Simulation summary

With r2SCAN + SOC, we obtain for monoclinic C$_{7}$H$_{6}$N$_{2}$S$_{2}$ (P2$_{1}$/c) a valence-band spin-splitting energy of 0.00 meV, a valence-band spin-splitting strength α$_{v}$ of 0.00 eV Å, a magnitude of the conduction-band spin splitting of 0.00 meV and a spin-splitting parameter α of the conduction band of 0.00 eV Å.
Calculations on monoclinic C$_{9}$H$_{8}$MgN$_{2}$O$_{6}$ (Cc) with r2SCAN + SOC yield a valence-band spin-splitting energy of 0.00 meV and a magnitude of the conduction-band spin splitting of 0.00 meV.